DFT results

According to r2SCAN meta-GGA, GaSc3N4 (Imm2) has a density ρ of 4.186 g/cm^3, a mean nearest-neighbour distance of 2.057 Å, a lattice parameter along the a axis of 3.581 Å, a lattice parameter b of 9.085 Å, a c of 6.356 Å and an average distance from the Sc site to its 5 nearest neighbors of 2.170 Å.
At the r2SCAN meta-GGA level, BeHg4S5 (P3m1, no. 156) shows a density ρ of 6.804 g/cm^3, a mean nearest-neighbour distance of 2.408 Å, a lattice parameter along the a axis of 4.015 Å, a c of 33.97 Å and an average distance from the Be site to its 4 nearest neighbors of 2.312 Å.
At the r2SCAN meta-GGA level, Pt2Ag (Cmmm) shows a density ρ of 17.42 g/cm^3, a mean nearest-neighbour distance of 2.783 Å, a lattice parameter along the a axis of 3.965 Å, a lattice parameter b of 11.85 Å and a c of 4.044 Å.
According to r2SCAN meta-GGA, InPbGaF6 (P312, no. 149) has a density ρ of 5.135 g/cm^3, a mean nearest-neighbour distance of 2.067 Å, a lattice parameter along the a axis of 6.007 Å, a c of 5.235 Å and an average distance from the Pb site to its 6 nearest neighbors of 2.457 Å.
According to r2SCAN meta-GGA, GaAl2B2P5 (R3m, no. 160) has a density ρ of 2.962 g/cm^3, a mean nearest-neighbour distance of 2.139 Å, a lattice parameter along the a axis of 3.605 Å, a c of 44.87 Å and an average distance from the P site to its first coordination shell of 2.215 Å.
At the HSE06 hybrid DFT level, Pb2CdSnTe4 (R3m) shows a density ρ of 7.458 g/cm^3, a mean nearest-neighbour distance of 3.147 Å, a lattice parameter along the a axis of 4.508 Å, a c of 43.86 Å and an average distance from the Te site to its 6 nearest neighbors of 3.182 Å.
According to DFT (PBEsol), bcc Mg has a density ρ of 1.803 g/cm^3, a mean nearest-neighbour distance of 3.075 Å, a lattice parameter along the a axis of 3.551 Å and an average distance from the Mg site to its 8 nearest neighbors of 3.075 Å. When Mg (hex, P63/mmc) is measured, the density is 1.74 g/cm³.
At the r2SCAN meta-GGA level, NiTlTe (C2/m, no. 12) shows a density ρ of 8.639 g/cm^3, a mean nearest-neighbour distance of 2.575 Å, a lattice parameter along the a axis of 12.22 Å, a lattice parameter b of 3.854 Å, a c of 6.390 Å and a ∠(a, c) of the conventional cell of 93.39 °.
According to DFT (PBEsol), Mn4AgAl5 (P4/mmm, no. 123) has a density ρ of 5.757 g/cm^3, a mean nearest-neighbour distance of 2.580 Å, a lattice parameter along the a axis of 2.754 Å, a c of 17.59 Å and an average distance from the Ag site to its 12 nearest neighbors of 2.826 Å.
At the r2SCAN meta-GGA level, Ba2TiSnO6 (Fm-3m) shows a density ρ of 6.655 g/cm^3, a mean nearest-neighbour distance of 2.171 Å, a lattice parameter along the a axis of 8.124 Å and an average distance from the Ba site to its 12 nearest neighbors of 2.873 Å.
At the r2SCAN meta-GGA level, ZnWO4 (I41/a) shows a density ρ of 7.762 g/cm^3, a mean nearest-neighbour distance of 1.851 Å, a lattice parameter along the a axis of 4.835 Å, a c of 11.47 Å and an average distance from the W site to its 4 nearest neighbors of 1.813 Å. As measured, ZnWO4 (P2/c) has a density of 7.87 g/cm³.
At the DFT (PBEsol) level, ordered RbK0.25Na0.25Li0.5Te (I-42m, no. 121) shows a density ρ of 3.567 g/cm^3, a mean nearest-neighbour distance of 3.259 Å, a lattice parameter along the a axis of 7.238 Å, a c of 16.49 Å and an average distance from the K site to its 4 nearest neighbors of 3.198 Å.
According to HSE06 hybrid DFT, Cd2InBiO6 (R3, no. 146) has a density ρ of 8.057 g/cm^3, a mean nearest-neighbour distance of 2.130 Å, a lattice parameter along the a axis of 5.630 Å, a c of 14.52 Å and an average distance from the In site to its 6 nearest neighbors of 2.183 Å.
According to DFT (PBEsol), FeCoIn (I4mm, no. 107) has a density ρ of 9.213 g/cm^3, a mean nearest-neighbour distance of 2.519 Å, a lattice parameter along the a axis of 2.997 Å, a c of 9.215 Å and an average distance from the Fe site to its 4 nearest neighbors of 2.421 Å.
According to HSE06 hybrid DFT, CaCd2SSe2 (Imm2, no. 44) has a density ρ of 4.234 g/cm^3, a mean nearest-neighbour distance of 2.647 Å, a lattice parameter along the a axis of 4.360 Å, a lattice parameter b of 4.406 Å, a c of 18.58 Å and an average distance from the Ca site to its 4 nearest neighbors of 2.764 Å.
According to DFT (PBEsol), AgAu2InBi2 (P-4m2) has a density ρ of 11.59 g/cm^3, a mean nearest-neighbour distance of 2.886 Å, a lattice parameter along the a axis of 4.695 Å, a c of 6.725 Å and an average distance from the Bi site to its 4 nearest neighbors of 2.887 Å.
At the DFT (PBEsol) level, FeC4N6 (P42/mnm, no. 136) shows a density ρ of 2.136 g/cm^3, a mean nearest-neighbour distance of 1.261 Å, a lattice parameter along the a axis of 6.475 Å, a c of 6.969 Å and an average distance from the Fe site to its 6 nearest neighbors of 1.913 Å.
According to HSE06 hybrid DFT, Ag2CdGeS3Te (Cm) has a density ρ of 5.140 g/cm^3, a mean nearest-neighbour distance of 2.401 Å, a lattice parameter along the a axis of 8.333 Å, a lattice parameter b of 8.062 Å, a c of 7.245 Å and a ∠(a, c) of the conventional cell of 124.0 °.
At the r2SCAN+D3(BJ) level, HfPtVS6 (P-31m, no. 162) shows a density ρ of 5.742 g/cm^3, a mean nearest-neighbour distance of 2.409 Å, a lattice parameter along the a axis of 5.961 Å and a c of 11.60 Å.
At the HSE06 hybrid DFT level, Tl3SbF6 (R3, no. 146) shows a density ρ of 6.628 g/cm^3, a mean nearest-neighbour distance of 2.329 Å, a lattice parameter along the a axis of 6.852 Å, a c of 15.69 Å and an average distance from the Tl site to its 6 nearest neighbors of 2.844 Å.
At the r2SCAN meta-GGA level, TaNbCo4 (F-43m) shows a density ρ of 11.41 g/cm^3, a mean nearest-neighbour distance of 2.490 Å, a lattice parameter along the a axis of 6.669 Å and an average distance from the Ta site to its 16 nearest neighbors of 2.795 Å.
At the DFT (PBEsol) level, CuCoCl3Br (P1, no. 1) shows a density ρ of 3.420 g/cm^3, a mean nearest-neighbour distance of 2.208 Å, a lattice parameter along the a axis of 5.427 Å, a lattice parameter b of 5.477 Å, a c of 6.292 Å and an average distance from the Co site to its 4 nearest neighbors of 2.208 Å.
According to DFT (PBEsol), MoSe3 (P21/c, no. 14) has a density ρ of 6.294 g/cm^3, a mean nearest-neighbour distance of 2.447 Å, a lattice parameter along the a axis of 8.626 Å, a lattice parameter b of 8.936 Å, a c of 12.47 Å and a ∠(a, c) of the conventional cell of 133.1 °.
At the DFT (PBEsol) level, ordered ZrSiTe0.5Se0.25S0.25 (Imm2, no. 44) shows a density ρ of 5.989 g/cm^3 and a mean nearest-neighbour distance of 2.681 Å.
At the DFT (PBEsol) level, Lu3Bi3Al2N (Fmm2, no. 42) shows a density ρ of 9.138 g/cm^3, a mean nearest-neighbour distance of 2.645 Å, a lattice parameter along the a axis of 6.920 Å, a lattice parameter b of 10.43 Å and a c of 12.28 Å.
At the r2SCAN meta-GGA level, Ru2RhNi2Ga5 (R-3m, no. 166) shows a density ρ of 9.882 g/cm^3, a mean nearest-neighbour distance of 2.517 Å, a lattice parameter along the a axis of 4.177 Å, a c of 25.72 Å and an average distance from the Ga site to its first coordination shell of 2.716 Å.
According to r2SCAN meta-GGA, Mn3Sb (Cmcm, no. 63) has a density ρ of 6.534 g/cm^3, a mean nearest-neighbour distance of 2.769 Å, a lattice parameter along the a axis of 4.071 Å, a lattice parameter b of 17.64 Å, a c of 4.057 Å and an average distance from the Sb site to its 9 nearest neighbors of 2.865 Å.
According to r2SCAN meta-GGA, RhCo3Ag (R3m) has a density ρ of 9.932 g/cm^3, a mean nearest-neighbour distance of 2.525 Å, a lattice parameter along the a axis of 2.640 Å, a c of 32.20 Å and an average distance from the Rh site to its 12 nearest neighbors of 2.619 Å.
At the r2SCAN meta-GGA level, In3AlP4 (Cm) shows a density ρ of 4.233 g/cm^3, a mean nearest-neighbour distance of 2.460 Å, a lattice parameter along the a axis of 15.18 Å, a lattice parameter b of 4.085 Å, a c of 7.078 Å and a ∠(a, c) of the conventional cell of 117.7 °.
At the r2SCAN meta-GGA level, Ba4Pt2AuZn (P-6m2, no. 187) shows a density ρ of 6.314 g/cm^3, a mean nearest-neighbour distance of 3.025 Å, a lattice parameter along the a axis of 4.666 Å, a c of 16.76 Å and an average distance from the Pt site to its 3 nearest neighbors of 2.694 Å.
At the r2SCAN meta-GGA level, Ca4LiSn2 (R-3m, no. 166) shows a density ρ of 3.122 g/cm^3, a mean nearest-neighbour distance of 3.238 Å, a lattice parameter along the a axis of 5.352 Å, a c of 26.03 Å and an average distance from the Li site to its 8 nearest neighbors of 3.330 Å.
At the HSE06 hybrid DFT level, KBaAgHfS4 (P-42c) shows a density ρ of 4.378 g/cm^3, a mean nearest-neighbour distance of 2.606 Å, a lattice parameter along the a axis of 7.418 Å, a c of 8.147 Å and an average distance from the K site to its 4 nearest neighbors of 2.925 Å.